Calculated properties

N occupying the oxygen site in underdense a-InGaZnO4 (ρ = 5.53 g cm⁻³), on the oxygen site formerly bound to zinc at 2.07 and 2.17 Å and to indium at 2.09 and 2.15 Å; HISS (remark: a learned potential made the glass; not checked against measurements, and a related check on crystals missed; one site in one model); (+1/−1) defect level below the bottom of the conduction band 1.29 eV; (+1/−1) defect level above the top of the valence band 2.01 eV